Simulation summary

Formula & Symmetry & System & Functional & Remark & Triple acceptor level (3−/2−) above E$_{v}$ [eV] & Triple acceptor level (3−/2−) below E$_{c}$ [eV] \\
\hline
WSb$_{2}$O$_{6}$ & P$\bar{1}$, no. 2 & Mn incorporated on the W sublattice, Wyck. 2i, x/a = 0.23, y/b = 0.27, z/c = 0.01 & r2SCAN with HSE06 band edges & further charges may be stable & 1.38 & 1.06 \\